Calculated properties

Sn3Si2CGe4(1 0 0) (space group Imm2), thickness t = 4.0 Å by PBE+D3(BJ) -> ionization potential 4.51 eV
AlAs(1 1 0), thickness t = 4.1 Å by DFT-HSE06 -> ionization potential 6.14 eV [observed: AlAs (F-43m): ionisation energy = 6 eV]
InBi, (110)-oriented slab, ca. 10 Å thick by PW91 -> ionization potential 4.23 eV
InGaN2 (space group P3m1), (11-20) surface, 6.7 Å film by HSE06@PBE -> ionization potential 6.17 eV